Computed values

With r2SCAN+rVV10, we obtain for the reaction Ge-H* + ZnEt2 → Ge-Et* + ZnHEt (ligand's swap with surface hydrogen) on H-terminated Ge(100)-(2×1) with one H per dimer atom (lateral cell area of 1.28 nm²) a length of the new Ge-C bond in the product of 1.98 Å.
Calculations on O solute atom at the [001] symmetric tilt Σ5 (210) grain boundary in face-centred cubic Al (one solute per 0.89 nm² of boundary area) with DFT (r2SCAN) (remark: not checked against measurements) yield a free-surface segregation energy from an interstitial site in bulk Al (negative if bound) (solute at its most stable site on either fracture surface) of -0.54 eV.